DFT results

| crystal | space group | system | theory | remark | structural energy difference ΔE relative to the fcc phase [meV atom⁻¹] |
|---|---|---|---|---|---|
| Ag | Im-3m | - | revPBE | doubtful: it includes the strain energy of another functional's geometry | 22.24 |
| cubic platinum | Im3̄m | - | GGA-PBE | doubtful | 87.23 |
| hcp Al | P63/mmc | started as hcp | LDA (VWN) | doubtful: it includes the strain energy of another functional's geometry | 33.84 |
| hcp Ni | P63/mmc | - | r²SCAN | doubtful: it includes the strain energy of another functional's geometry | 43.05 |